Task: estimate the r²SCAN result for Bi incorporated on the Al sublattice in magnesium aluminate spinel (Fd3̄m).
Answer: net atomic charge of Bi from Bader analysis, defect charge state +2 2.63 e, net atomic charge of Bi from Bader analysis, defect charge state +1 2.17 e, net atomic charge of Bi from Bader analysis, defect charge state 0 1.87 e, net atomic charge of Bi from Bader analysis, defect charge state -1 1.27 e, net atomic charge of Bi from Bader analysis, defect charge state -2 0.60 e and net atomic charge of Bi from Bader analysis, defect charge state -3 -0.01 e

Task: estimate the r²SCAN+rVV10 result for the Bi_{Pb} defect in rock-salt lead selenide (Fm-3m).
Answer: net atomic charge of Bi from Bader analysis, defect charge state +1 1.17 e